DFT results

crystal & space group & theory & remark & excess enthalpy over a mechanical mixture of Cmmm KAg3Cl6 and Cmmm KAg3F6 [meV per atom] \\
\hline
KAg3Cl2F4 & Cmmm & r2SCAN meta-GGA & doubtful: the cell and its end members may not have kept one structure & 80.64 \\